{"compound": "monoclinic zirconium(IV) oxide", "space_group": "P2₁/c, #14", "system": "Ca-on-Zr substitution adjacent to a Ta-on-Zr substitution, charge 0, spin 1/2, about C1 symmetry, nucleus: Zr with 7 O at 2.04 to 2.27 Å, 2.13 Å from the atom with the most spin", "method": "HSE06", "remark": "this charge is never the stable one", "⁹¹Zr nuclear quadrupole coupling constant (NQCC) [MHz]": -12.0, "electric field gradient asymmetry parameter": 0.72, "atomic spin population (Voronoi partitioning) [electrons]": -0.014, "atomic s spin population ρs (PAW sphere) [electrons]": -0.003, "atomic p spin population ρp (PAW sphere) [electrons]": -0.001, "atomic d spin population ρd (PAW sphere) [electrons]": -0.012}
{"compound": "HfZrO4", "space_group": "Pc", "system": "Ta on Hf's site next to interstitial H, polar orthorhombic phase, Hf and Zr in alternate (001) planes, charge +1, spin 1/2, about C1 symmetry, nucleus: Zr with 7 O at 2.04 to 2.25 Å, 3.46 Å from the atom with the most spin", "method": "r²SCAN on HSE06 geometries", "remark": "not checked against measurements; this charge is never the stable one; the sign means little, as η is near 1", "⁹¹Zr nuclear quadrupole coupling constant (NQCC) [MHz]": -18.8}